* VSe₂, sheet: HSEsol EA 5.24 eV
* Hg₂GeSe₄ in Aem2, no. 39: DFT-r2SCAN (remark: doubtful: it includes the strain energy of another functional's geometry) ΔHf -0.20 eV atom⁻¹
* Ga₂O₃ in C2/c, no. 15, in the unit cell of Al₂O₃: DFT-PBEsol static relative permittivity 7.3 [observed: unstrained Ga2O3 (β, monoclinic, C2/m): static permittivity = 10]
* InAlZnO₄ in R3m, no. 160: DFT-PBEsol (remark: doubtful: it includes the strain energy of another functional's geometry) ΔHf -2.12 eV atom⁻¹